DFT results

Crystal	Space group	Method	Volume per atom [Å^3/atom]
K4Pb2BiSb3	Cm	HSE06	42.8
TiRhCuPb	F-43m	TPSSh	15.9